Simulation summary

hybrid DFT (HSE06) gives zircon-type GdAsO₄ a formation energy per atom of -2.46 eV/atom. DFT (PBEsol) predicts that Y₂BiO₂ (I4/mmm, tetragonal) has a volume of 19.6 Å^3/atom. r2SCAN, at 300 K with vibrations gives HfGeH (C2/m, monoclinic) a phonon-corrected volume V at 300 K from the r2SCAN meta-GGA of 13.89 Å^3/atom. DFT (r2SCAN) gives Sc₂Zr₃Ge₄ (P2₁/c, monoclinic) a mass density of 6.13 g/cm3, an energy above the lowest-energy combination of other phases of 24 meV atom⁻¹, an atomization energy per atom of 5.42 eV/atom and a density of states at the Fermi level of 0.59 per eV per atom. In the lab, GaP (F-43m) shows a thermal conductivity of 110 W/(m K) (300 K). In the lab, GaP (cubic, F-43m) shows a thermal conductivity of 0.77 W/(cm K) (300 K). DFT (r2SCAN) predicts that 2H-GaP has a BTE-calculated LTC along the a axis at 300 K using r2SCAN of 111.47 W/(m K), a lattice contribution to the thermal conductivity along b at 300 K (Boltzmann transport, r2SCAN meta-GGA) of 111.47 W/(m K), a lattice contribution to the c-axis thermal conductivity at 300 K from Boltzmann transport theory at the r2SCAN level of 104.05 W/(m K), a phonon mean free path at 50% cumulative lattice thermal conductivity at 300 K (BTE, r2SCAN) of 1086.7 nm, an average lattice thermal conductivity κ_L at 300 K without isotope scattering (Boltzmann transport equation, r2SCAN) of 120.08 W/(m K) and a fractional four-phonon contribution to the inverse lifetime of heat-carrying phonons at 300 K from Boltzmann transport theory at the r2SCAN level of 18.7 %. DFT (r2SCAN) gives AcNi₂Sn₂ (Fddd, orthorhombic) a volume of 22.0 Å^3/atom. DD-RSH-CAM with spin-orbit coupling gives MgSnO3 (R3c) a calculated DD-RSH-CAM minimum direct gap minus fundamental gap of 0.10 eV. DFT (r2SCAN) gives Hf₃InO (130) (Cmcm, orthorhombic) an E_surf of 1.56 J m⁻². DFT (r2SCAN) predicts that CuInSnSe4 (Imma) has a bulk modulus of 65 GPa. r2SCAN with independent particles and HSE06's gap gives CdAlSbTe (R3m) a polarization anisotropy of the absorption onset of 0.18 eV, a high-frequency dielectric constant ε_∞ in the independent-particle approximation of 8.54, a maximum theoretical power conversion efficiency (PCE) of a solar absorber layer 500 nm thick of 19.6 % and an optical absorption coefficient α at 589 nm of 1.02 per μm. r2SCAN with the gap of HSE06, with independent particles predicts that CdSnGeAsP (P1, triclinic) has an imaginary refractive index k of the film at 193 nm of 2.47 and an optical constant n of the film at a wavelength of 193 nm of 1.33. DFT (r2SCAN) predicts that ScTi₄N₅ (I4/m, tetragonal) has a total magnetic moment per atom of 0.00 Bohr magnetons per atom. Experimentally, MnO2 (P42/mnm) has a band gap of 0.26 eV (β). r2SCAN+U predicts that β-MnO₂ (P4₂/mnm, tetragonal) has a calculated E_g (direct) of 0.72 eV. r2SCAN+rVV10 gives MgCdZn₂S₄ (I4̄, tetragonal) a total magnetic moment per atom of 0.00 Bohr magnetons per atom. PBEsol, with the gap widened to HSE06's gives tetragonal TlInTe₂ (I4/mcm, tetragonal) an ion-clamped dielectric constant (E_g increased to the HSE06 value) of 11.8 and a total (electronic + ionic) dielectric constant with the gap shifted to that of HSE06 of 40.4. r2SCAN+rVV10 gives Pt₇InSb₂ (001) (I4/mmm, tetragonal) an E_surf of 1.24 J m⁻². DD-r2SCANH with spin-orbit coupling predicts that LaV₃O₉ (P2₁/m, monoclinic) has a calculated energy gap of 5.03 eV. Boltzmann equation in r2SCAN predicts that chalcopyrite LiAlTe₂ has a Wigner coherence term as a fraction of the total lattice thermal conductivity at 300 K (r2SCAN, Boltzmann transport) of 1.00 %, a max/min LTC anisotropy at 300 K (DFT-r2SCAN + BTE) of 1.35, a lowest principal lattice thermal conductivity at 300 K from the phonon Boltzmann equation with r2SCAN force constants of 6.38 W/(m K), a mean ratio of phonon line width to phonon frequency at 300 K (DFT-BTE, r2SCAN) of 1.10 % and a lattice thermal conductivity (κ_xx + κ_yy + κ_zz)/3 at 300 K in r2SCAN of 7.1 W/(m K). hybrid DFT (HSE06) predicts that Ba₄InTaO₈ (Cmmm, orthorhombic) has a HSE06 maximum zone-center phonon frequency without the non-analytical term correction of 800 cm⁻¹, an IR intensity of the strongest mode (HSE06) of 2761 km/mol per formula unit, a total IR intensity per unit volume (HSE06) of 54.50 km/mol per Å³, a fraction of the total IR intensity in the strongest line (HSE06) of 22 % and a ν (strongest IR line, HSE06) of 319 cm⁻¹. DFT (r2SCAN) gives A15 V₃Ge (Pm3̄n, cubic) (remark: the magnetic order is undecided) a total magnetic moment per atom of 0.12 Bohr magnetons per atom. hybrid DFT (HSE06) predicts that Pb₂HfZrO₆ (R3, rhombohedral) has a calculated E_g (direct) of 4.08 eV. DFT (r2SCAN) gives BaCaPd (P21/c) a total magnetic moment per atom of 0.00 Bohr magnetons per atom. DFT (r2SCAN) predicts that MgGa₂SnN₄ (I4̄2m, tetragonal) has a bulk modulus of 163 GPa. G0W0@r2SCAN gives ordered Zr₀.₂₅Ti₀.₇₅C (Cmmm, orthorhombic) an excited-electron lifetime at 2 eV from one-shot GW of 18.4 fs, an inelastic mean free path of electrons at 2 eV from one-shot GW of 8.1 nm, an inelastic mean free path of electrons at 5 eV from one-shot GW of 1.2 nm, a G0W0 hole lifetime at 2 eV of 16.6 fs and a hole IMFP at 2 eV (G0W0) of 7.0 nm. phonons alone in PBEsol, with the spins held in order, at 300 K gives Co₄Pt₅ (I4/mmm, tetragonal) a phonon-limited electron mean free path at 300 K of 23.9 nm and a phonon-limited electrical resistivity at 300 K of 6.77 micro-ohm cm. r2SCAN+U predicts that AgCu₃V₄O₁₂ (Im3̄, cubic) has a bulk modulus of 225 GPa. DFT (r2SCAN) predicts that Ho3ScO6 (Ia-3) (window: 120 400) has an absolute Raman efficiency of the dominant line in the 120–400 cm⁻¹ window of 71.9 10⁻⁹ per cm and steradian, a Raman efficiency summed over all non-longitudinal modes between 120 and 400 cm⁻¹ of 164.5 10⁻⁹ per cm and steradian, an area of the most intense Raman band in the 120–400 cm⁻¹ range as a percentage of the full-spectrum area of 30 % and a highest Γ-point phonon frequency without LO–TO splitting of 610 cm⁻¹. DD-r2SCANH with spin-orbit coupling predicts that KMgAsO₄ (R3̄, rhombohedral) has an E_g^dir − E_g (DD-r2SCANH) of 0.00 eV. PBEsol, with the gap widened to HSE06's gives Cd₃BeSe₄ (I4̄2m, tetragonal) (carriers: holes) an ion-clamped dielectric constant (E_g increased to the HSE06 value) of 6.2 and a total (electronic + ionic) dielectric constant with the gap shifted to that of HSE06 of 9.9. r2SCAN with the gap of HSE06, with independent particles gives 3C-SiC (F-43m) an imaginary refractive index k of the film at 193 nm of 0.51 and an optical constant n of the film at a wavelength of 193 nm of 3.73. r2SCAN+U gives NiSO₄ (Cmcm, orthorhombic) a shear modulus μ of 59 GPa and an E of 146 GPa. DFT (r2SCAN) predicts that Ca₃AlGe₃ (Imm2, orthorhombic) has a calculated energy gap of 0.00 eV.